compound & space group & case & theory & remark & result \\
\hline
Au adatom on Cu(100) & - & - & r2SCAN+rVV10 & this method missed its lab check on barriers & adatom migration barrier for hopping in the most favourable direction 0.602 eV; barrier for replacement of a surface-layer atom by the adatom (exchange process) 0.951 eV \\
amorphous InGaZnO4 & - & In atom (neighbours O at 2.11, 2.15, 2.17, 2.19 and 2.24 Å; nearest metal Zn at 3.13 Å; 2.07 Å from the defect) with the most spin in its sphere at an O vacancy (charge +1; the missing O was bonded to 3 In and 1 Ga; nearest metals In at 2.1 Å, In at 2.3 Å, Ga at 2.3 Å, In at 2.5 Å and Ga at 3.4 Å) & r2SCAN meta-GGA & not checked against measurements; a learned potential made the glass; it may ionize in a larger cell; this method's Ga and In couplings were 30 to 70% too small in two measured radicals; the isotropic part lacks core polarization; this form is never the stable one in HSE06 & A_iso(¹¹⁵In) 1335 MHz; principal ¹¹⁵In hyperfine coupling constant of least magnitude 1313 MHz; middle eigenvalue of the In-115 hyperfine matrix (ordered by magnitude) 1314 MHz; ¹¹⁵In hyperfine coupling tensor principal component (largest in magnitude) 1377 MHz \\
the gas-phase reaction Al(CH3)3 + SiH3OH → Al(OSiH3)(CH3)2 + CH4 & - & second reactant: a molecular model of a lone silanol, in its smallest model; surface modeled: silica & PW6B95-D3(BJ)//ωB97X-D3(BJ) & not checked against measurements & enthalpy barrier at 298 K with respect to the free reactants on the singlet potential energy surface -25.0 kJ mol⁻¹ \\
dissociation of gaseous CF3OCHF2 into CF3O and CHF2 & - & parent molecule: difluoromethyl trifluoromethyl ether & CCSD(T)//ωB97X-D3(BJ) & not checked against measurements & BDE at 0 K 4.55 eV \\
interstitial H in amorphous In-Ga-Zn oxide (In:Ga:Zn = 5:1:6) & - & mean over samples, Fermi level at the conduction band minimum, against ½H2 & r2SCAN meta-GGA & a learned potential made the glass; the activation energy is too high, to judge by measurements & E_form,min + E_mig (long-range), charge +1 -0.21 eV \\
SiHOH* ⟶ SiOH* + H* dissociation on the mixed Ru/Si-terminated (110) facet of RuSi (CsCl type) & - & - & rev-vdW-DF2 & this method missed its lab check & activation energy from the adsorbed reactant 0.62 eV \\
the gas-phase protolysis TaCl5 + HI → TaCl4I + HCl & - & - & ωB97X-D3(BJ) & - & distance between the newly bonded Ta and I atoms in the first product 2.61 angstrom; Ta–I Mayer bond order in the first product (new bond) 1.27; first product's Hirshfeld charge on tantalum 0.54 e; new H–Cl bond length in the second product 1.28 angstrom; H–Cl Mayer bond order in the second product (new bond) 0.99 \\
zinc-blende Si0.5Ge0.5 & F-43m, no. 216 & C–H complex (C(Si)–H(i)), an ordered alloy, charge 0, spin 1/2, about C3v symmetry, nucleus: Si with 4 Ge at 2.39 to 2.40 Å, 5.81 Å from the atom with the most spin, mean of 3 alike & DD-PBE0 on HSE06 geometries & - & atomic spin population (Voronoi partitioning) 0.026 electrons \\
BuOH adsorbed on amorphous SiO2 with 2.1 OSiMe3 and 2.1 OH per nm² & - & coverage 0.69 per nm², intact & HSE06-D3//r2SCAN+rVV10 & not checked against measurements; distant slab atoms move, so it may depend on the cell's size; one small patch, and a learned potential made the glass; the surface is metastable, as it has a lower form & E_ad (negative values indicate attraction to the surface) -0.91 eV \\
cubic Ir & Fm-3m, no. 225 & isolated 3.08 nm thick (100) slab, 16-layer slab & RPBE on rescaled r2SCAN geometries & - & electronic density of states at the Fermi energy, N(E_F) 1.00 states/(eV atom) \\
amorphous WO3 with 4.1 OH per nm² (a model of tungsten's native oxide) & - & reaction O-H* + Ru(dmbd)(CO)3 → O-Ru(CO)3(dmbd·H)* (Ru(dmbd)(CO)3 = tricarbonyl(2,3-dimethylbutadiene)ruthenium), 1.46 nm² cell, gas at 10 Pa & transition-state theory on r2SCAN+rVV10 & this method missed its lab check on sticking probabilities; a lower path may exist; one patch of a glass that a learned potential made; the product can fall back, so it assumes a further step that takes 1 s & log10 of the net turnover frequency in s⁻¹ at 150 °C, neglecting competing reactions -4.9; log10 of the net turnover frequency in s⁻¹ at 250 °C, neglecting competing reactions -6.9; log10 of the net turnover frequency in s⁻¹ at 350 °C, neglecting competing reactions -8.2; log10 of the net turnover frequency in s⁻¹ at 450 °C, neglecting competing reactions -9.1 \\
cerium-doped Hf0.5Zr0.5O2 in the polar Pca2_1 phase, Ce on 6.25% of cation sites & - & (111) thin film under +3% biaxial strain, one quasirandom Hf15Zr15Ce2O64 supercell & HSE06 on r2SCAN+rVV10 geometries & not checked against measurements & computed energy band gap (counting any defect levels) 3.88 eV \\